B<sub>2</sub>NiY in Amm2, no. 38 was studied in DFT-PBEsol, where its DOS within ~0.2 eV of E<sub>F</sub> equals 0.670 states/eV per atom and its mean Fermi velocity ⟨v<sub>F</sub>⟩ equals 2.590 10⁵ m/s. Within r²SCAN+rVV10, F<sub>6</sub>YZr in Fm-3m, no. 225 (+1% uniaxial deformation along [110]) is found to have a DOS within ~0.2 eV of E<sub>F</sub> of 0.953 states/eV per atom, an E(ε) − E(0) of -0.129 meV/atom and a uniaxial stress (tension positive) of -0.205 GPa. Within DFT-r2SCAN, FeNi<sub>4</sub> in Immm, no. 71 (+3% (100) biaxial strain, out-of-plane dimension fixed) is found to have a DOS within ~0.2 eV of E<sub>F</sub> of 0.936 states/eV per atom, a spin polarization near the Fermi level of -68.84 %, a maximum site-projected spin moment of 3.124 μB, an E(ε) − E(0) of 27.80 meV/atom and a mean in-plane stress σ<sub>∥</sub> (positive = tensile) of 12.76 GPa. Within vdW-DF2, TiWCu in P4/nmm is found to have a DOS within ~0.2 eV of E<sub>F</sub> of 0.554 states/eV per atom. Within DFT-PBEsol, Pd3Ga in Pm-3m is found to have a DOS within ~0.2 eV of E<sub>F</sub> of 0.898 states/eV per atom and a mean Fermi velocity ⟨v<sub>F</sub>⟩ of 3.264 10⁵ m/s. AsGa<sub>2</sub>In<sub>3</sub>N<sub>4</sub> in R3m, no. 160 (+2.25% uniaxial deformation along [0001]) was studied in DFT (LDA), where its DOS within ~0.2 eV of E<sub>F</sub> equals 0.041 states/eV per atom. Within DFT-PBEsol, La2GaSi3 in Pmm2 is found to have a DOS within ~0.2 eV of E<sub>F</sub> of 0.607 states/eV per atom, a G<sub>VRH</sub> of 41.48 GPa, a VRH Young's modulus of 106.9 GPa, a direction-averaged Drude plasma frequency of 4.621 eV, a ⟨ρλ⟩ (orientational average) of 13.44 10⁻¹⁶ Ω m² and a Poisson's ratio ν<sub>H</sub> in the Hill approximation of 0.288. Within DFT-PBEsol, LaSc in P-6m2, no. 187 is found to have a DOS within ~0.2 eV of E<sub>F</sub> of 2.038 states/eV per atom, a mean Fermi velocity ⟨v<sub>F</sub>⟩ of 2.157 10⁵ m/s, a direction-averaged Drude plasma frequency of 3.631 eV, an in-plane Drude plasma frequency of 3.451 eV, an unscreened plasma frequency along c of 3.967 eV and a ⟨ρλ⟩ (orientational average) of 11.36 10⁻¹⁶ Ω m². Within LDA (VWN), AsCu<sub>3</sub> in P6<sub>3</sub>22, no. 182 is found to have a DOS within ~0.2 eV of E<sub>F</sub> of 0.437 states/eV per atom. 1T-PdS<sub>2</sub> (in the PdSe<sub>2</sub> lattice) was studied in DFT (LDA), where its DOS within ~0.2 eV of E<sub>F</sub> equals 0.354 states/eV per atom and its mean Fermi velocity ⟨v<sub>F</sub>⟩ equals 3.374 10⁵ m/s. Within rMS-RPBEl, Pt<sub>2</sub>VW in Cmmm, no. 65 is found to have a DOS within ~0.2 eV of E<sub>F</sub> of 0.765 states/eV per atom and a mean Fermi velocity ⟨v<sub>F</sub>⟩ of 3.933 10⁵ m/s. Ru<sub>5</sub>Ta in P4/mmm, no. 123 was studied in rMS-RPBEl, where its DOS within ~0.2 eV of E<sub>F</sub> equals 0.949 states/eV per atom. Within DFT (LDA), Cu<sub>3</sub>Sn in P6<sub>3</sub>/mmc, no. 194 (remark: doubtful) is found to have a DOS within ~0.2 eV of E<sub>F</sub> of 0.280 states/eV per atom. GeSi<sub>4</sub>Sn<sub>3</sub> in Pmm2, no. 25 (+1.6% (010) biaxial strain, out-of-plane dimension fixed) was studied in r²SCAN+SOC, where its DOS within ~0.2 eV of E<sub>F</sub> equals 0.022 states/eV per atom, its E(ε) − E(0) equals 6.639 meV/atom and its mean in-plane stress σ<sub>∥</sub> (positive = tensile) equals 2.505 GPa. Within WC, Cr<sub>2</sub>Ir in Cmcm, no. 63 (under +3.38% shear between [100] and [010]) is found to have a DOS within ~0.2 eV of E<sub>F</sub> of 1.188 states/eV per atom. Within DFT-HSE06, SnGe in P63mc (+1% uniaxial strain along [0001], other dimensions held) is found to have a DOS within ~0.2 eV of E<sub>F</sub> of 0.007 states/eV per atom. Within DFT-r2SCAN, AuGaPPd<sub>4</sub> in P4/mmm, no. 123 (remark: doubtful) is found to have a DOS within ~0.2 eV of E<sub>F</sub> of 0.365 states/eV per atom. Within DFT-PBEsol, BaIn<sub>3</sub>Mg in I-4m2, no. 119 (-0.5% biaxial strain parallel to (001)) is found to have a DOS within ~0.2 eV of E<sub>F</sub> of 0.317 states/eV per atom, an E(ε) − E(0) of 0.319 meV/atom and a mean in-plane stress σ<sub>∥</sub> (positive = tensile) of -0.378 GPa. Within DFT-PBEsol, B<sub>2</sub>Nb in Pmmn, no. 59 is found to have a DOS within ~0.2 eV of E<sub>F</sub> of 0.590 states/eV per atom, a direction-averaged Drude plasma frequency of 4.330 eV and a ⟨ρλ⟩ (orientational average) of 10.39 10⁻¹⁶ Ω m². Within DFT-HSE06, CN<sub>4</sub>Nb<sub>4</sub>V in P-6m2, no. 187 is found to have a DOS within ~0.2 eV of E<sub>F</sub> of 0.200 states/eV per atom. HfSe<sub>2</sub>Te<sub>2</sub>Zr in P2/m, no. 10 (in the ZrTiSe<sub>2</sub>Te<sub>2</sub> lattice) was studied in vdW-DF3-opt2, where its DOS within ~0.2 eV of E<sub>F</sub> equals 0.234 states/eV per atom. Within HSEsol+SOC, SiTa in Pnma, no. 62 (-1% uniaxial deformation along [001]) is found to have a DOS within ~0.2 eV of E<sub>F</sub> of 0.407 states/eV per atom, an E(ε) − E(0) of 1.799 meV/atom and a uniaxial stress (tension positive) of -3.842 GPa. Within OFR2, Sr2Au2GeSi in P4mm (cell parameters taken from Sr2Rh2GeSi) is found to have a DOS within ~0.2 eV of E<sub>F</sub> of 0.442 states/eV per atom. Within r²SCAN+SOC, KAu2P2 in I4/mmm (on the lattice of KRh2P2) is found to have a DOS within ~0.2 eV of E<sub>F</sub> of 0.555 states/eV per atom. NbTaW<sub>4</sub> in Cmm2, no. 35 was studied in vdW-DF2, where its DOS within ~0.2 eV of E<sub>F</sub> equals 0.567 states/eV per atom. Fe<sub>5</sub>Hf in F-43m, no. 216 (7.5 GPa) was studied in DFT (LDA), where its DOS within ~0.2 eV of E<sub>F</sub> equals 1.345 states/eV per atom, its spin polarization near the Fermi level equals -32.35 % and its maximum site-projected spin moment equals 2.498 μB. Within DFT-PBEsol, CaNPt in P4<sub>2</sub>/mmc, no. 131 (+4.5% biaxial strain parallel to (110)) is found to have a DOS within ~0.2 eV of E<sub>F</sub> of 0.284 states/eV per atom, an E(ε) − E(0) of 21.79 meV/atom and a mean in-plane stress σ<sub>∥</sub> (positive = tensile) of 4.422 GPa. AsPd<sub>2</sub>SiSr in I4mm, no. 107 was studied in rev-vdW-DF2, where its DOS within ~0.2 eV of E<sub>F</sub> equals 0.488 states/eV per atom. Within DFT-r2SCAN, Sr2PdCuAs2 in P-6m2 is found to have a DOS within ~0.2 eV of E<sub>F</sub> of 0.236 states/eV per atom, a direction-averaged Drude plasma frequency of 3.569 eV, an in-plane Drude plasma frequency of 4.370 eV, a ⟨ρλ⟩ (orientational average) of 29.80 10⁻¹⁶ Ω m² and a ρλ perpendicular to the c-axis of 19.88 10⁻¹⁶ Ω m². Within DFT-r2SCAN, InMn<sub>4</sub>Nb in F-43m, no. 216 is found to have a DOS within ~0.2 eV of E<sub>F</sub> of 0.636 states/eV per atom, a spin polarization near the Fermi level of 1.17 % and a maximum site-projected spin moment of 3.853 μB. Within DFT-PBEsol, IrNiIn4 in P4/mmm (on the lattice of IrNiSn4) is found to have a DOS within ~0.2 eV of E<sub>F</sub> of 0.474 states/eV per atom. SeZr in P4/nmm, no. 129 was studied in DFT-PBEsol, where its DOS within ~0.2 eV of E<sub>F</sub> equals 0.661 states/eV per atom and its mean Fermi velocity ⟨v<sub>F</sub>⟩ equals 3.360 10⁵ m/s.